Computed values

[r2SCAN] Ni3Sn-type La3Al, dilute As dopant: enthalpy of solution of As substituting for Al = -2.61 eV, heat of solution of arsenic on the aluminum sublattice at the solubility limit = 1.07 eV, volume change per As atom substituting for Al = -10.2 Å3